Computed values

formula  space group  case  functional  remark  result  expt.
2H-WSe₂  -  biaxially strained by +1% in the (0001) plane  r²SCAN+rVV10  -  calculated energy gap 1.1 eV  unstrained WSe2 (layer-type, P63/mmc): band gap 1.2 eV
Ni3Si  Pm-3m  -  AM05  doubtful  average DOS within approximately ±0.2 eV of the Fermi level 0.460 states/eV per atom  -
HfGeSiTe6  P2  -  MACE-MPA-0 (machine-learned potential)  without LO-TO splitting  ω_max(Γ) 376 cm^-1  -
ordered NaAuTe₀.₅Se₀.₅  P4mm  at 1 gigapascals  PBEsol0  doubtful: the k-mesh, or the interpolation on it, may be too coarse  calculated energy gap 0.7 eV  -
t-ZrO₂  -  biaxially strained by -3% in the (100) plane  HSE06@PBE  -  calculated smallest direct gap 6.005 eV  ZrO2 (tetragonal, P42/nmc): smallest direct gap 5.87 eV (film, nanostructure, 5 nm layers in Al2O3 nanolaminate, Al2O3 absorption subtracted, optical transmission and reflection)
2H beta-GaSe  -  biaxially strained by +1.2% in the (0001) plane  PBE+D3(BJ)  -  average electron effective mass 0.09 m_0  unstrained GaSe (hexagonal, P63/mmc): electron mass 1.6 m_e (along c)
HfS₂  -  two-dimensional crystal  PBE  -  electron affinity 5.1 eV  -
SnSi₂Ge₃  C222  biaxially strained by +2% in the (001) plane  PBEsol  -  lattice constant a 5.844 Å; b 17.52 Å; cell length c 5.646 Å; ρ_calc 4.514 g/cm³; average nearest-neighbor distance 2.470 Å; minimum first-shell coordination distance d_min of Ge 2.436 Å  -